| compound | case | method | remark | F–In distance (bond to the surface, before recoil) [angstrom] | net Bader charge of the kicked fluorine atom prior to recoil [e] | average QTAIM charge of the In atoms directly bonded to it before the impulse [e] |
|---|---|---|---|---|---|---|
| restructured form of amorphous InGaZnO$_{4}$ with OH, subsequently with OH swapped for F at 1.7/nm² | recoil ejection of F from the surface, F coordinated to 1 In of the surface, topmost atom 0.55 Å higher, F kicked straight out along the normal, lateral cell area 1.16 nm², 0 K | r2SCAN | a learned potential made the glass | 2.02 | -0.76 | 1.99 |